crystal  system  method  remark  minimum C-Ta distance between adsorbate C and surface Ta [Å]
thiophene adsorbed on bare cubic TaN(100), distorted  molecular adsorbate, areal density 0.65 nm⁻²  vdW-DF2  the thin slab distorts; the surface is metastable, as it has a lower form  2.36